Calculated properties

Calculations on a neutral vacant Zn site in intermetallic Zr3PdZn2 in P4/mmm (24-atom cell, from the pure elements) with HSE06 hybrid DFT (remark: doubtful: it includes the strain energy of another functional's geometry) yield a formation enthalpy of 1.70 eV.
Calculations on Ir at the Co position (next to 6 Co) in intermetallic TiTa3Co7Cu in P3m1 (1 in 21) with r2SCAN+rVV10 yield a density of states within about 0.4 eV of the Fermi energy of 1.020 states/eV per atom, a spin polarisation in the vicinity of the Fermi level of -6.44 %, a total magnetization of the cell of 30.25 μ_B and a maximum local spin moment of 1.669 μ_B.